Compound & Case & Method & Remark & Result \\
\hline
the reaction RhCp(CO)2* → RhCp(CO)* + CO* on Rh(111) precovered with 1.9 (Cp) per nm² & 1.57 nm² cell & RPBE//rev-vdW-DF2 & - & reaction barrier measured from the adsorbed reactant 0.07 eV; transition-state energy referenced to the vapour-phase reactant -0.86 eV; change in apparent activation energy relative to the clean surface, both measured from the gas phase 0.52 eV \\
the reaction HI* → H* + I* on Al-terminated θ-CuAl2(001) precovered with 10.9 F per nm² & 1.46 nm² cell & harmonic transition-state theory on r²SCAN+rVV10//rev-vdW-DF2 & the same calculation in rev-vdW-DF2 missed its lab check on clean surfaces' barriers; the surface itself rearranges; the layer rearranges into a lower form than its reference; the layer has a lower arrangement that the search missed; counts from the reactant's rearranged layer; the top may be too high, as its layer is in a higher form than the reactant's; the search may have missed a lower arrangement of the layer; may include a further rebuilding of the surface; only an estimate, as no saddle converged & log10(k$_f$/s⁻¹) at 200 °C 13.0; log10(k$_f$/s⁻¹) at 300 °C 13.1; log10(k$_f$/s⁻¹) at 400 °C 13.1 \\